Computed values

Formula  System  Theory  Remark  ΔΔE_ads vs. clean surface (positive = weaker binding) [eV]
MoO₂(acac)2 on Mo(321) with 16.2 B/nm² preadsorbed  1.67 nm² cell, acac: acetylacetonate  RPBE//rev-vdW-DF2  the same calculation in rev-vdW-DF2 missed its lab check on clean surfaces; an adsorbed state may be short-lived; the clean surface was searched harder than the layer; it binds differently on the clean surface  2.26